DFT (r2SCAN) run on CsCl-type HfPd finished: Raman efficiency of the strongest peak = 0 ×10⁻⁹ per cm per sr, summed Raman efficiency ΣS_i (all peaks) = 0 ×10⁻⁹ per cm per sr
DFT (r2SCAN) run on cubic antiperovskite Ca3GeO (Pm-3m, No. 221) finished: Raman efficiency of the strongest peak = 0 ×10⁻⁹ per cm per sr, summed Raman efficiency ΣS_i (all peaks) = 0 ×10⁻⁹ per cm per sr